Compound; Space group; Theory; Paramagnetic DMFT band gap [eV]; Mass enhancement m*/m from DFT+DMFT; DMFT electronic specific heat coefficient per formula unit [mJ/(mol K²)]; Maximum DMFT instantaneous local moment √⟨m_z²⟩ [μB]; Maximum single-axis long-lived local moment of the paramagnetic phase from DMFT [μB]
calcium nickel rhodium carbide (Ca₄Ni₂RhC₅); C2/m; PBEsol+DMFT at 600 K with a fixed double counting, paramagnetic; 0.0; 1.10; 8.2; 1.16; 0.00